First-principles data

Within r2SCAN, orthorhombic ZrTiSi2(100) surface (space group Pmn21) (3.7 Å thin film) is found to have a work function of 4.04 eV.
Within LDA, rutile IrO2(001) surface (8.0 Å thin film) is found to have a work function of 4.83 eV.
orthorhombic Ta2NbCN2(010) surface (space group Amm2) (13.7 Å thin film) was studied in BLYP, where its work function equals 3.83 eV.
Within PBEsol, indium at the molybdenum position (In_{Mo}) (next to 4 S and 2 Se) in a sheet of Mo2SeS3 (25% In-doped) is found to have a work function of 5.46 eV.